Simulation summary

Compound, Space group, System, Functional, Remark, Density of states N(E) averaged over approximately EF ± 0.2 eV [states/eV per atom]
hexagonal Y3CBi, "P63/mmc, hexagonal", "(10-10) surface plane, 5.8 Å thick film", DFT (r2SCAN), -, 0.629
orthorhombic TaNbNi, "Fddd, orthorhombic", "(010) surface plane, 6.3 Å thick film", hybrid DFT (HSE06), -, 0.782
rhombohedral TbTlSe2, "R-3m, rhombohedral", -, DFT (PBEsol), doubtful, 1.496
trigonal AgAl5, "P-3m1, trigonal", "(10-10) surface plane, 12.4 Å thick film", r2SCAN+SOC, -, 0.356
trigonal SrYPt2P2, "P-3m1, trigonal", "(11-20) surface plane, 6.1 Å thick film", DFT (PBEsol), -, 0.771
WMo2Si6, Fmmm, "(001) surface, 13.6 Å film", SG4, -, 0.366
tetragonal SrMg2InSn, "I4mm, tetragonal", "(100) surface plane, 4.7 Å thick film", BEEF-vdW, -, 0.560
monoclinic La2AlSi, "P21/m, monoclinic", "(110) surface plane, 10.0 Å thick film", DFT (LDA), -, 0.791
orthorhombic HfPd2Cu, "Pmmn, orthorhombic", "(100) surface plane, 6.8 Å thick film", DFT (r2SCAN), -, 0.300
orthorhombic NiCu5, "Amm2, orthorhombic", "(010) surface plane, 5.0 Å thick film", DFT (r2SCAN), -, 0.453
Mg3AuAg2, -, "(101) film, about 9 Å thick ({310} on the underlying cubic axes)", DFT (PBEsol), -, 0.361
C40 VSi2, P6222, -, hybrid DFT (HSE06), -, 0.376
hexagonal HfPdNiAl, "P-6m2, hexagonal", "(11-20) surface plane, 10.4 Å thick film", HISS, -, 0.384
cubic SnCoGe, "F-43m, cubic", "(110) surface plane, 10.4 Å thick film", DFT (PBEsol), "doubtful: the k-mesh, or the interpolation on it, may be too coarse", 0.694
Sc3Mo4, I4/mmm, "(101) surface, 9.4 Å film", hybrid DFT (HSE06), -, 0.739
hexagonal LuRhSn, "P-62m, hexagonal", "(10-10) surface plane, 6.5 Å thick film", r2SCAN+SOC, -, 0.723